Relaxed structures from a DFT study of interstitial H near the interface of nitrided SiO2 on Si(110)

They can include metastable forms and reference structures, such as a clean host or a free molecule. Learned potentials proposed many of the starting structures, and made any amorphous part.

A periodic cell (H5N8O68Si155, charge -1), relaxed in r2SCAN:
236
Lattice="10.8886 0 0 0 11.5491 0 -0.726 -0.4287 31.4864" pbc="T T T"
Si 1.325 7.783 0.532
Si 2.542 5.656 0.681
Si 7.752 1.784 0.863
Si 7.963 5.525 0.938
Si 6.673 7.503 0.915
Si 2.81 9.544 0.876
Si 6.54 11.351 0.92
Si 7.96 9.463 1.017
Si 1.249 11.359 0.969
Si 2.356 1.899 1.066
Si 1.086 3.87 1.084
Si 6.505 3.71 1.156
Si 10.783 7.623 2.593
Si 9.325 1.786 2.69
Si 3.83 5.72 2.726
Si 9.352 5.723 2.812
Si 5.302 7.547 2.837
Si 3.793 1.778 2.938
Si 10.607 3.76 2.923
Si 3.961 9.483 2.888
Si 9.358 9.503 2.888
Si 5.222 11.434 2.864
Si 10.732 11.422 2.867
Si 5.103 3.745 2.97
Si 1.136 7.594 4.641
Si 7.979 1.811 4.663
Si 2.489 5.677 4.673
Si 7.978 5.687 4.743
Si 2.514 9.494 4.743
Si 6.626 11.441 4.749
Si 1.149 3.732 4.782
Si 6.612 3.749 4.767
Si 6.613 7.583 4.777
Si 7.977 9.502 4.791
Si 1.153 11.424 4.81
Si 2.491 1.798 4.859
Si 9.32 1.812 6.625
Si 3.871 5.659 6.606
Si 10.681 7.588 6.612
Si 3.898 1.81 6.73
Si 5.256 3.743 6.688
Si 10.683 3.736 6.691
Si 9.326 5.661 6.673
Si 5.234 7.582 6.674
Si 3.877 9.507 6.668
Si 9.315 9.504 6.716
Si 5.252 11.428 6.679
Si 10.671 11.427 6.707
Si 2.519 5.656 8.54
Si 1.159 -0.116 8.615
Si 2.527 1.806 8.64
Si 7.961 1.805 8.563
Si 1.163 3.729 8.598
Si 6.607 3.737 8.605
Si 7.968 5.662 8.603
Si 1.155 7.58 8.552
Si 6.595 7.577 8.6
Si 2.515 9.507 8.588
Si 7.957 9.5 8.634
Si 6.6 11.427 8.617
Si -0.198 -0.12 10.534
Si 9.327 1.799 10.49
Si -0.199 3.726 10.511
Si 5.24 3.733 10.514
Si 3.87 5.654 10.467
Si 9.33 5.657 10.531
Si -0.196 7.582 10.504
Si 5.233 7.579 10.511
Si 3.873 9.501 10.512
Si 5.236 -0.126 10.551
Si 3.883 1.804 10.563
Si 9.329 9.506 10.552
Si 7.95 1.785 12.402
Si 1.156 3.719 12.431
Si 6.608 3.719 12.423
Si 2.516 5.655 12.385
Si 1.159 7.584 12.439
Si 6.603 7.593 12.426
Si 2.527 9.508 12.443
Si 1.165 -0.125 12.456
Si 6.595 -0.13 12.486
Si 2.53 1.793 12.493
Si 7.955 5.664 12.454
Si 7.972 9.504 12.484
Si 3.934 5.669 14.248
Si 9.296 1.751 14.321
Si -0.278 3.701 14.295
Si 5.233 3.711 14.322
Si 5.259 7.611 14.343
Si -0.207 -0.138 14.366
Si 3.884 1.777 14.437
Si 9.318 5.664 14.382
Si -0.199 7.583 14.38
Si 3.898 9.53 14.362
Si 9.323 9.499 14.427
Si 5.282 -0.132 14.466
Si 1.113 3.748 16.142
Si 2.517 5.618 16.07
Si 7.942 1.756 16.246
Si 6.642 3.692 16.185
Si 1.284 7.594 16.217
Si 1.094 -0.126 16.328
Si 2.429 1.829 16.308
Si 7.901 5.673 16.277
Si 6.603 7.616 16.272
Si 2.545 9.562 16.277
Si 8.042 9.483 16.423
Si 6.594 -0.189 16.476
Si -0.228 3.781 18.041
Si 3.669 5.322 18.049
Si 5.074 7.374 18.012
Si 9.295 1.861 18.147
Si 5.306 3.696 18.067
Si 9.398 5.723 18.068
Si 3.769 1.798 18.227
Si 0.004 7.496 18.154
Si -0.267 -0.06 18.3
Si 5.041 -0.139 18.343
H 2.711 4.125 18.338
Si 3.799 9.314 18.259
Si 9.477 9.377 18.372
O 6.359 4.038 19.334
H 8.414 1.93 19.35
O 0.74 3.991 19.357
O 3.248 6.053 19.506
O 5.901 7.391 19.456
O 2.734 8.933 19.493
O 0.693 0.266 19.599
O 9.046 5.926 19.699
N 0.631 7.092 19.783
O 8.619 9.039 19.752
O 5.603 0.376 19.875
N 3.15 1.437 19.892
Si 1.652 1.067 20.618
Si 1.839 8.064 20.555
Si 10.254 6.339 20.742
Si 4.603 1.286 20.823
Si 0.988 3.918 20.946
Si 5.986 4.053 20.918
Si 5.877 7.128 21.039
O 4.969 2.833 21.124
Si 3.416 5.712 21.075
O 0.887 2.342 21.307
Si 8.516 8.467 21.271
O 2.473 4.431 21.403
N 5.162 5.542 21.375
O 1.076 9.233 21.41
O 7.384 7.342 21.515
N -0.26 4.901 21.642
O 7.324 3.593 21.739
O 9.797 7.569 21.711
N 2.766 7.167 21.775
O 1.999 0.115 21.868
O 5.101 8.297 21.874
O 8.281 9.776 22.177
O 4.648 0.656 22.311
O 8.226 0.924 22.343
Si 1.696 10.235 22.505
Si 7.786 2.444 22.808
Si 3.778 8.147 22.796
O 3.064 9.572 23.069
Si 8.027 11.035 23.13
Si 9.983 4.515 23.191
O 9.154 3.11 23.403
Si 5.492 0.764 23.683
O 6.457 2.112 23.746
O 8.97 5.67 23.694
O 0.654 10.463 23.691
O 6.519 11.051 23.74
O 0.46 4.466 24.085
O 4.219 7.609 24.27
O 9.036 10.866 24.378
O 6.74 6.88 24.528
O 4.396 0.683 24.889
Si -0.349 10.645 24.906
Si 8.145 6.199 24.98
Si 5.319 7.003 25.288
Si 0.913 5.206 25.434
O 0.781 6.842 25.391
O 4.813 5.538 25.698
O 9.036 7.352 25.68
O 0.031 0.43 25.753
O 2.38 4.657 25.853
H 7.857 5.099 25.911
O -0.195 9.336 25.861
Si -0.369 7.751 26.146
Si 4.121 -0.064 26.294
O 4.939 10.113 26.297
O -0.249 4.794 26.492
Si 3.823 4.699 26.622
O 5.542 7.74 26.731
O 2.592 11.083 26.712
O 4.634 3.303 26.83
Si -0.45 0.822 27.242
O 8.951 0.182 27.397
Si 5.604 9.19 27.43
O 4.72 0.819 27.502
O -0.459 2.403 27.494
O 7.124 9.702 27.645
O -0.267 7.466 27.74
Si -0.198 3.952 27.849
Si 4.839 2.304 28.091
O 3.574 5.332 28.1
Si 1.88 10.753 28.145
O 0.596 0.163 28.301
O 1.483 9.208 28.409
Si 8.192 10.675 28.355
O 1.257 4.176 28.497
O 9.59 4.555 28.869
O 4.792 9.232 28.862
O 6.201 2.293 28.968
Si 0.694 7.89 28.961
O 9.333 9.734 29.006
O 3.634 2.709 29.072
Si 2.316 5.229 29.126
O 1.766 6.73 29.25
O 2.948 11.07 29.34
O 7.435 -0.004 29.488
O 8.6 2.392 29.787
Si 7.25 1.534 29.976
Si 3.983 10.019 30.043
Si 9.123 3.849 30.244
H 2.722 0.988 30.518
N -0.117 8.031 30.49
Si 9.664 9.349 30.537
Si 3.438 3.114 30.625
N 2.649 4.658 30.709
O 8.059 4.799 31.004
O 3.11 9.067 31.034
O 4.965 10.896 30.976
N 2.637 1.742 31.195
O -0.501 3.537 31.174
H 5.076 7.108 31.19
O 8.269 8.947 31.225
O -0.57 10.67 31.229
O 4.891 3.366 31.265

A periodic cell (H5N8O68Si155, net moment 1 μB), relaxed in r2SCAN:
236
Lattice="10.8886 0 0 0 11.5491 0 -0.726 -0.4287 31.4864" pbc="T T T"
Si 1.327 7.774 0.531
Si 2.545 5.648 0.682
Si 7.754 1.784 0.869
Si 7.954 5.527 0.928
Si 6.664 7.505 0.911
Si 2.806 9.54 0.881
Si 6.542 11.352 0.921
Si 7.958 9.46 1.01
Si 1.243 11.353 0.97
Si 2.343 1.894 1.063
Si 1.08 3.87 1.08
Si 6.502 3.707 1.151
Si 10.777 7.623 2.582
Si 9.323 1.788 2.693
Si 3.829 5.722 2.729
Si 9.344 5.726 2.804
Si 5.297 7.551 2.838
Si 3.785 1.782 2.933
Si 10.601 3.764 2.92
Si 3.958 9.487 2.89
Si 9.353 9.502 2.881
Si 5.216 11.439 2.861
Si 10.725 11.422 2.866
Si 5.099 3.746 2.965
Si 1.131 7.601 4.624
Si 7.973 1.818 4.664
Si 2.483 5.684 4.673
Si 7.97 5.693 4.736
Si 2.507 9.501 4.741
Si 6.621 11.449 4.743
Si 1.143 3.74 4.779
Si 6.607 3.754 4.762
Si 6.607 7.589 4.776
Si 7.969 9.509 4.783
Si 1.147 11.43 4.807
Si 2.482 1.805 4.854
Si 9.314 1.824 6.625
Si 3.864 5.669 6.61
Si 10.672 7.599 6.585
Si 3.888 1.821 6.724
Si 10.675 3.749 6.688
Si 5.246 3.752 6.68
Si 9.319 5.672 6.665
Si 5.225 7.593 6.673
Si 3.872 9.519 6.665
Si 9.308 9.514 6.705
Si 5.244 11.441 6.67
Si 10.662 11.437 6.702
Si 2.511 5.674 8.546
Si 1.148 7.597 8.513
Si 1.149 -0.102 8.611
Si 6.592 -0.106 8.606
Si 2.517 1.821 8.635
Si 7.953 1.821 8.562
Si 1.156 3.746 8.594
Si 6.597 3.75 8.595
Si 7.955 5.676 8.594
Si 6.585 7.592 8.598
Si 2.508 9.523 8.583
Si 7.945 9.516 8.621
Si -0.21 7.602 10.442
Si -0.214 -0.105 10.526
Si 5.23 -0.105 10.54
Si 9.319 1.821 10.491
Si -0.211 3.75 10.503
Si 5.229 3.751 10.504
Si 3.865 5.674 10.48
Si 9.317 5.678 10.518
Si 5.223 7.6 10.514
Si 3.865 9.524 10.512
Si 9.312 9.52 10.537
Si 3.874 1.822 10.556
Si 1.146 -0.105 12.449
Si 7.948 1.818 12.41
Si 1.146 3.745 12.421
Si 6.598 3.746 12.408
Si 2.502 5.681 12.4
Si 7.948 5.685 12.448
Si 1.141 7.605 12.358
Si 6.589 7.611 12.433
Si 2.514 9.526 12.44
Si 6.593 -0.1 12.471
Si 2.504 1.815 12.476
Si 7.959 9.527 12.477
Si 9.28 1.798 14.347
Si -0.277 3.739 14.291
Si 5.209 3.728 14.298
Si 3.902 5.68 14.301
Si -0.214 7.61 14.282
Si -0.228 -0.103 14.358
Si 5.267 -0.086 14.435
Si 3.858 1.803 14.412
Si 9.303 5.686 14.383
Si 5.247 7.625 14.364
Si 9.316 9.53 14.414
Si 3.9 9.562 14.359
Si 1.115 3.752 16.148
Si 1.285 7.645 16.063
Si 6.569 3.709 16.185
Si 2.494 5.646 16.167
Si 6.673 7.642 16.248
Si 1.064 -0.109 16.321
Si 2.415 1.829 16.301
Si 7.936 1.812 16.289
Si 7.902 5.65 16.302
Si 2.537 9.597 16.27
Si 6.573 -0.131 16.438
Si 8.022 9.557 16.405
Si -0.28 7.661 17.678
Si 3.938 5.644 17.987
Si 5.215 7.576 18.037
Si 5.231 3.712 18.087
Si -0.152 3.805 18.081
Si 9.43 5.728 18.064
Si 3.74 1.788 18.233
Si 9.312 1.917 18.197
Si 5.071 -0.097 18.332
Si -0.268 -0.024 18.302
Si 3.774 9.379 18.269
Si 9.39 9.478 18.355
O 0.932 4.027 19.337
O 6.334 4.004 19.319
H 8.452 1.984 19.413
H 1.295 6.254 19.386
O 3.234 5.801 19.483
O 5.899 7.487 19.531
O 2.789 8.879 19.518
O 0.718 0.22 19.599
O 9.111 5.949 19.687
O 8.613 9.04 19.745
O 5.629 0.406 19.86
N 3.159 1.421 19.9
N 0.802 6.921 19.97
Si 1.664 1.03 20.623
Si 1.931 8.05 20.64
Si 4.618 1.28 20.834
Si 10.287 6.288 20.784
Si 6.02 4.017 20.918
Si 1.032 3.899 20.966
O 4.96 2.834 21.135
Si 3.483 5.661 21.094
Si 5.943 7.121 21.099
O 0.893 2.318 21.273
Si 8.559 8.447 21.261
N 5.225 5.523 21.366
O 2.488 4.436 21.494
O 7.479 7.266 21.498
O 1.128 9.192 21.457
N -0.284 4.812 21.631
O 7.357 3.529 21.712
O 9.877 7.587 21.666
N 2.938 7.164 21.77
O 2.014 0.089 21.874
O 5.254 8.29 21.998
O 8.296 9.733 22.179
O 4.675 0.625 22.304
O 8.246 0.879 22.337
Si 1.748 10.214 22.545
Si 7.803 2.393 22.81
Si 3.889 8.145 22.853
O 3.139 9.563 23.064
Si 8.051 10.995 23.135
Si 9.987 4.46 23.206
O 9.155 3.062 23.428
Si 5.509 0.721 23.69
O 6.468 2.075 23.736
O 8.979 5.636 23.674
O 0.718 10.434 23.733
O 6.542 11.014 23.741
O 0.475 4.444 24.076
O 4.249 7.607 24.337
O 9.078 10.829 24.363
O 6.76 6.842 24.543
O 4.409 0.634 24.884
Si -0.317 10.621 24.928
Si 8.171 6.163 24.981
Si 5.357 6.974 25.338
Si 0.931 5.181 25.434
O 0.803 6.817 25.382
O 4.836 5.51 25.72
O 9.065 7.32 25.665
O 0.041 0.415 25.76
O 2.397 4.631 25.844
H 7.897 5.056 25.904
O -0.178 9.309 25.873
Si -0.346 7.721 26.151
Si 4.128 -0.1 26.302
O 4.932 10.067 26.308
O -0.24 4.771 26.478
Si 3.832 4.67 26.631
O 2.594 11.066 26.711
O 4.636 3.27 26.831
O 5.591 7.71 26.772
Si -0.442 0.813 27.251
O 8.959 0.173 27.397
O 4.737 0.789 27.499
O -0.451 2.395 27.495
Si 5.619 9.172 27.454
O 7.13 9.708 27.65
O -0.247 7.433 27.74
Si -0.197 3.945 27.849
Si 4.843 2.274 28.096
O 3.579 5.309 28.103
Si 1.885 10.74 28.149
O 0.605 0.154 28.306
O 1.483 9.196 28.408
Si 8.204 10.67 28.364
O 1.256 4.178 28.494
O 9.585 4.553 28.858
O 4.804 9.215 28.881
O 6.204 2.271 28.972
Si 0.704 7.875 28.966
O 9.344 9.719 29.001
O 3.632 2.681 29.07
Si 2.322 5.22 29.132
O 1.787 6.726 29.258
O 2.957 11.057 29.337
O 7.457 -0.012 29.504
O 8.602 2.394 29.79
Si 7.259 1.527 29.985
Si 3.989 10.012 30.053
Si 9.117 3.855 30.239
H 2.714 0.972 30.522
N -0.114 8.018 30.489
Si 9.665 9.335 30.535
Si 3.435 3.095 30.622
N 2.651 4.642 30.711
O 8.05 4.805 30.994
O 3.111 9.066 31.044
O 4.968 10.899 30.977
N 2.628 1.729 31.194
O -0.504 3.557 31.171
H 5.061 7.11 31.192
O 8.268 8.935 31.219
O -0.573 10.657 31.229
O 4.89 3.345 31.26

A periodic cell (H5N8O68Si155, net moment 1 μB), relaxed in r2SCAN:
236
Lattice="10.8886 0 0 0 11.5491 0 -0.726 -0.4287 31.4864" pbc="T T T"
Si 1.325 7.769 0.532
Si 2.54 5.643 0.681
Si 7.749 1.771 0.864
Si 7.96 5.514 0.931
Si 6.667 7.491 0.918
Si 2.808 9.531 0.877
Si 6.539 11.337 0.92
Si 7.957 9.449 1.02
Si 1.245 11.345 0.971
Si 2.347 1.887 1.066
Si 1.08 3.861 1.08
Si 6.503 3.698 1.156
Si 10.778 7.613 2.594
Si 9.319 1.777 2.694
Si 3.827 5.711 2.731
Si 9.346 5.714 2.811
Si 5.297 7.538 2.842
Si 3.787 1.771 2.939
Si 10.602 3.751 2.921
Si 3.957 9.475 2.891
Si 9.354 9.492 2.891
Si 5.216 11.427 2.864
Si 10.727 11.413 2.869
Si 5.1 3.736 2.972
Si 1.131 7.588 4.643
Si 7.972 1.806 4.667
Si 2.484 5.671 4.679
Si 7.971 5.681 4.743
Si 2.508 9.489 4.745
Si 6.62 11.436 4.749
Si 1.143 3.727 4.781
Si 6.606 3.743 4.771
Si 6.608 7.577 4.782
Si 7.97 9.497 4.793
Si 1.147 11.418 4.813
Si 2.485 1.793 4.861
Si 9.312 1.811 6.63
Si 3.863 5.657 6.618
Si 10.673 7.585 6.612
Si 3.89 1.808 6.733
Si 5.247 3.74 6.691
Si 10.675 3.735 6.691
Si 9.319 5.659 6.674
Si 5.226 7.58 6.68
Si 3.871 9.505 6.671
Si 9.308 9.501 6.718
Si 5.245 11.427 6.68
Si 10.662 11.425 6.71
Si 1.149 -0.115 8.619
Si 2.517 1.807 8.644
Si 7.952 1.807 8.57
Si 1.155 3.731 8.597
Si 6.597 3.738 8.609
Si 2.51 5.659 8.557
Si 7.959 5.662 8.605
Si 1.147 7.582 8.551
Si 6.585 7.577 8.607
Si 2.506 9.509 8.59
Si 7.947 9.501 8.636
Si 6.592 11.428 8.618
Si -0.21 -0.118 10.538
Si 9.318 1.805 10.499
Si -0.207 3.731 10.508
Si 5.227 3.737 10.519
Si 3.859 5.658 10.494
Si 9.321 5.66 10.532
Si -0.205 7.586 10.5
Si 5.219 7.583 10.52
Si 3.861 9.506 10.517
Si 5.226 -0.122 10.55
Si 3.874 1.806 10.566
Si 9.316 9.506 10.555
Si 7.939 1.796 12.413
Si 1.153 3.722 12.423
Si 6.592 3.729 12.427
Si 2.504 5.662 12.424
Si 1.146 7.59 12.435
Si 6.583 7.59 12.438
Si 1.153 -0.117 12.461
Si 6.587 -0.12 12.483
Si 2.522 1.795 12.497
Si 7.943 5.668 12.455
Si 2.518 9.513 12.45
Si 7.951 9.509 12.484
Si 9.271 1.77 14.345
Si -0.292 3.708 14.268
Si 5.215 3.712 14.328
Si 3.909 5.661 14.314
Si -0.219 -0.118 14.371
Si 3.876 1.777 14.444
Si 9.303 5.665 14.383
Si -0.226 7.601 14.36
Si 5.248 7.606 14.371
Si 3.906 9.542 14.361
Si 9.313 9.523 14.414
Si 5.289 -0.12 14.469
Si 1.073 3.693 16.125
Si 6.586 3.694 16.211
Si 2.41 5.623 16.236
Si 6.688 7.632 16.243
Si 1.246 7.652 16.188
Si 1.066 -0.133 16.341
Si 2.411 1.805 16.314
Si 7.944 1.788 16.296
Si 7.917 5.64 16.305
Si 2.544 9.583 16.261
Si 8.077 9.518 16.431
Si 6.61 -0.168 16.477
H 1.827 5.568 17.724
Si 3.965 5.649 17.977
Si 5.234 7.586 18.029
Si 5.232 3.708 18.097
Si -0.175 3.753 18.08
Si 9.44 5.701 18.079
Si 0.008 7.507 18.143
Si 3.731 1.79 18.248
Si 9.302 1.864 18.208
Si -0.269 -0.069 18.329
Si 3.79 9.392 18.252
Si 5.079 -0.09 18.35
Si 9.48 9.374 18.4
O 0.941 3.933 19.304
O 6.322 4.02 19.332
H 8.423 1.924 19.411
O 3.273 5.834 19.46
O 5.932 7.474 19.513
O 2.761 8.904 19.462
O 0.713 0.241 19.614
O 9.064 5.944 19.695
N 0.667 7.084 19.76
O 8.613 9.034 19.768
O 5.625 0.415 19.879
N 3.153 1.424 19.912
Si 1.858 8.065 20.544
Si 1.654 1.048 20.644
Si 10.287 6.338 20.729
Si 4.611 1.295 20.848
Si 1.044 3.904 20.93
Si 6 4.042 20.93
O 4.952 2.848 21.142
Si 3.458 5.678 21.061
Si 5.917 7.138 21.091
O 0.89 2.336 21.304
Si 8.547 8.458 21.292
O 2.506 4.422 21.448
N 5.2 5.547 21.374
O 1.106 9.233 21.392
O 7.432 7.317 21.545
N -0.232 4.877 21.587
O 7.342 3.559 21.716
N 2.825 7.161 21.71
O 9.847 7.57 21.698
O 2.005 0.106 21.896
O 5.147 8.301 21.926
O 8.305 9.759 22.196
O 4.663 0.65 22.321
O 8.247 0.902 22.344
Si 1.702 10.217 22.522
Si 7.811 2.422 22.803
Si 3.799 8.126 22.805
O 3.068 9.541 23.073
Si 8.042 11.022 23.146
Si 10.007 4.506 23.157
O 9.183 3.099 23.371
O 8.98 5.66 23.637
Si 5.508 0.755 23.699
O 6.479 2.102 23.741
O 0.645 10.42 23.692
O 6.529 11.039 23.74
O 0.48 4.481 24.048
O 4.212 7.558 24.269
O 9.042 10.854 24.395
O 6.743 6.845 24.512
O 4.411 0.671 24.898
Si 8.158 6.166 24.944
Si -0.344 10.62 24.923
Si 5.329 6.969 25.291
Si 0.925 5.186 25.425
O 0.794 6.822 25.395
O 4.827 5.506 25.704
O 9.047 7.311 25.657
O 0.047 0.405 25.757
O 2.39 4.632 25.838
H 7.882 5.043 25.848
O -0.199 9.306 25.868
Si -0.367 7.72 26.149
Si 4.128 -0.083 26.305
O 4.942 10.092 26.293
O -0.245 4.755 26.464
Si 3.826 4.672 26.623
O 5.554 7.722 26.721
O 2.597 11.066 26.714
O 4.633 3.274 26.833
Si -0.444 0.801 27.246
O 8.958 0.157 27.391
Si 5.608 9.17 27.43
O 4.729 0.795 27.513
O -0.459 2.382 27.491
O 7.126 9.686 27.645
O -0.273 7.436 27.742
Si -0.2 3.933 27.838
Si 4.841 2.283 28.1
O 3.571 5.312 28.096
Si 1.882 10.732 28.148
O 0.601 0.146 28.306
O 1.476 9.188 28.402
Si 8.195 10.658 28.356
O 1.253 4.165 28.485
O 9.585 4.54 28.854
O 4.792 9.208 28.859
O 6.202 2.28 28.977
Si 0.69 7.87 28.961
O 9.333 9.715 29.008
O 3.631 2.689 29.075
Si 2.313 5.212 29.124
O 1.766 6.714 29.25
O 2.95 11.047 29.341
O 7.441 -0.016 29.486
O 8.603 2.381 29.791
Si 7.256 1.521 29.978
Si 3.987 9.997 30.044
Si 9.121 3.844 30.236
H 2.719 0.968 30.524
N -0.118 8.014 30.492
Si 9.661 9.332 30.54
Si 3.432 3.096 30.627
N 2.642 4.64 30.708
O 8.056 4.793 30.998
O 3.111 9.05 31.038
O 4.97 10.875 30.974
N 2.635 1.723 31.199
O -0.5 3.544 31.168
H 5.064 7.097 31.198
O 8.268 8.93 31.23
O -0.575 10.653 31.234
O 4.883 3.354 31.271

A periodic cell (H5N8O68Si155, charge +1), relaxed in r2SCAN:
236
Lattice="10.8886 0 0 0 11.5491 0 -0.726 -0.4287 31.4864" pbc="T T T"
Si 1.324 7.773 0.533
Si 2.539 5.648 0.679
Si 7.75 1.775 0.86
Si 7.961 5.518 0.933
Si 6.67 7.495 0.915
Si 2.808 9.534 0.877
Si 6.54 11.341 0.918
Si 7.957 9.454 1.02
Si 1.249 11.35 0.967
Si 2.352 1.89 1.064
Si 1.084 3.862 1.079
Si 6.505 3.703 1.152
Si 10.78 7.616 2.596
Si 9.324 1.779 2.688
Si 3.832 5.714 2.726
Si 9.352 5.716 2.81
Si 5.302 7.541 2.839
Si 3.792 1.774 2.937
Si 10.606 3.753 2.921
Si 3.963 9.477 2.888
Si 9.359 9.496 2.889
Si 5.22 11.43 2.864
Si 10.731 11.416 2.865
Si 5.104 3.739 2.969
Si 1.14 7.591 4.641
Si 7.98 1.808 4.663
Si 2.49 5.673 4.674
Si 7.979 5.683 4.741
Si 2.516 9.491 4.742
Si 6.628 11.438 4.747
Si 1.151 3.728 4.78
Si 6.615 3.745 4.765
Si 6.616 7.579 4.777
Si 7.977 9.499 4.791
Si 1.156 11.42 4.807
Si 2.491 1.794 4.858
Si 9.324 1.812 6.625
Si 3.874 5.658 6.609
Si 10.684 7.587 6.611
Si 3.902 1.809 6.728
Si 5.258 3.741 6.684
Si 10.685 3.735 6.69
Si 9.331 5.66 6.67
Si 5.236 7.581 6.673
Si 3.883 9.507 6.666
Si 9.32 9.503 6.713
Si 5.256 11.428 6.678
Si 10.672 11.426 6.704
Si 2.522 5.659 8.546
Si 1.162 7.584 8.549
Si 1.164 -0.115 8.611
Si 2.531 1.806 8.639
Si 7.966 1.807 8.566
Si 1.169 3.73 8.596
Si 6.613 3.738 8.599
Si 7.973 5.663 8.6
Si 6.601 7.578 8.596
Si 2.521 9.51 8.586
Si 7.961 9.502 8.631
Si 6.606 11.428 8.615
Si -0.195 -0.119 10.528
Si 9.335 1.804 10.494
Si -0.192 3.729 10.509
Si 5.244 3.735 10.508
Si 3.88 5.658 10.474
Si 9.34 5.66 10.525
Si -0.189 7.587 10.5
Si 5.237 7.584 10.508
Si 3.881 9.508 10.512
Si 9.333 9.507 10.548
Si 5.247 -0.121 10.552
Si 3.891 1.804 10.561
Si 7.968 1.798 12.416
Si 1.169 3.722 12.427
Si 6.618 3.726 12.409
Si 2.521 5.66 12.395
Si 7.964 5.667 12.446
Si 1.167 7.59 12.437
Si 6.609 7.593 12.421
Si 2.536 9.514 12.444
Si 1.167 -0.121 12.451
Si 6.613 -0.119 12.487
Si 2.535 1.793 12.489
Si 7.976 9.507 12.482
Si -0.258 3.722 14.294
Si 5.241 3.704 14.305
Si 3.938 5.658 14.272
Si 5.266 7.608 14.343
Si -0.206 -0.124 14.36
Si 3.893 1.774 14.432
Si 9.305 1.778 14.35
Si 9.319 5.667 14.381
Si -0.197 7.589 14.374
Si 3.924 9.544 14.355
Si 9.332 9.511 14.419
Si 5.312 -0.117 14.472
Si 1.137 3.734 16.15
Si 2.508 5.635 16.114
Si 6.616 3.682 16.186
Si 1.278 7.619 16.218
Si 6.675 7.62 16.233
Si 1.077 -0.133 16.325
Si 2.43 1.804 16.304
Si 7.991 1.792 16.312
Si 7.924 5.639 16.296
Si 2.551 9.576 16.251
Si 8.073 9.505 16.428
Si 6.636 -0.161 16.485
Si 4.011 5.62 17.863
Si 5.216 7.597 18.029
Si 5.271 3.682 18.074
Si -0.132 3.809 18.081
Si 9.428 5.717 18.081
Si 0.001 7.514 18.147
Si 3.746 1.775 18.234
Si 9.364 1.891 18.228
Si 3.777 9.405 18.245
Si -0.254 -0.077 18.311
Si 5.104 -0.094 18.355
Si 9.468 9.381 18.391
H 2.203 5.126 19.239
O 6.352 4.009 19.311
O 1.017 4.099 19.329
H 8.502 1.979 19.44
O 3.081 5.62 19.392
O 2.74 8.902 19.449
O 5.943 7.494 19.494
O 0.743 0.182 19.596
O 9.048 5.944 19.699
N 0.66 7.073 19.77
O 8.616 9.028 19.766
O 5.627 0.417 19.89
N 3.152 1.428 19.9
Si 1.827 8.094 20.538
Si 1.655 1.027 20.614
Si 10.261 6.34 20.741
Si 4.605 1.297 20.846
Si 6.002 4.033 20.899
Si 0.997 3.905 20.979
O 4.931 2.864 21.111
Si 3.432 5.66 21.107
Si 5.911 7.16 21.066
O 0.839 2.323 21.211
N 5.16 5.557 21.279
Si 8.534 8.466 21.294
O 1.085 9.248 21.397
O 2.47 4.421 21.497
O 7.421 7.312 21.536
N -0.274 4.871 21.602
O 7.318 3.576 21.727
N 2.834 7.169 21.659
O 9.833 7.576 21.704
O 1.989 0.125 21.897
O 5.139 8.314 21.902
O 8.275 9.768 22.185
O 4.645 0.672 22.323
O 8.222 0.913 22.341
Si 1.686 10.235 22.528
Si 7.785 2.428 22.815
Si 3.801 8.141 22.792
O 3.059 9.546 23.044
Si 8.023 11.031 23.145
Si 9.972 4.513 23.19
O 9.156 3.103 23.384
O 8.95 5.67 23.65
Si 5.486 0.762 23.71
O 6.453 2.113 23.744
O 0.64 10.432 23.7
O 6.51 11.048 23.735
O 0.463 4.49 24.047
O 4.2 7.551 24.241
O 9.035 10.86 24.38
O 6.723 6.857 24.507
O 4.385 0.673 24.896
Si -0.357 10.629 24.931
Si 8.134 6.183 24.963
Si 5.31 6.974 25.291
Si 0.91 5.191 25.434
O 0.774 6.826 25.388
O 4.805 5.51 25.686
O 9.03 7.325 25.663
O 0.035 0.415 25.756
O 2.378 4.634 25.828
H 7.854 5.061 25.866
O -0.212 9.311 25.863
Si -0.379 7.726 26.156
Si 4.114 -0.078 26.313
O 4.937 10.102 26.287
O -0.263 4.756 26.462
Si 3.814 4.674 26.621
O 5.529 7.731 26.712
O 2.585 11.066 26.715
O 4.627 3.28 26.825
Si -0.454 0.807 27.252
O 8.951 0.154 27.384
Si 5.599 9.179 27.429
O 4.721 0.804 27.51
O -0.469 2.388 27.488
O 7.121 9.683 27.637
O -0.28 7.438 27.743
Si -0.208 3.937 27.842
Si 4.838 2.292 28.098
O 3.563 5.321 28.086
Si 1.873 10.736 28.154
O 0.593 0.153 28.306
O 1.464 9.193 28.399
Si 8.187 10.657 28.355
O 1.252 4.173 28.472
O 9.583 4.547 28.858
O 4.785 9.216 28.854
O 6.201 2.287 28.969
Si 0.684 7.874 28.965
O 9.328 9.717 29.006
O 3.629 2.702 29.071
Si 2.309 5.217 29.122
O 1.763 6.719 29.245
O 2.945 11.05 29.342
O 7.431 -0.012 29.478
O 8.602 2.384 29.785
Si 7.253 1.525 29.974
Si 3.982 10.001 30.045
Si 9.12 3.844 30.239
H 2.726 0.974 30.522
N -0.122 8.018 30.493
Si 9.66 9.338 30.54
Si 3.434 3.104 30.625
N 2.638 4.645 30.703
O 8.057 4.794 31
O 3.108 9.05 31.035
O 4.967 10.877 30.974
N 2.64 1.729 31.197
O -0.501 3.539 31.168
H 5.067 7.101 31.195
O 8.267 8.939 31.23
O -0.571 10.659 31.228
O 4.885 3.364 31.268
